First-principles data

The reaction Sn(NMe2)4 → Sn(NMe2)3* + NMe2* (dissociative adsorption) on bare anatase TiO2(101) (1.16 nm² cell) was studied in r2SCAN+rVV10 (remark: crowded by its periodic images; charges from the smooth valence density), where its transition-state Bader charge of the reacting titanium atom equals 2.31 e, its transition-state Bader charge of the reacting oxygen atom equals -1.21 e, its transition-state Bader charge of the reacting tin atom equals 2.15 e and its transition-state Bader charge of the reacting nitrogen atom equals -1.22 e.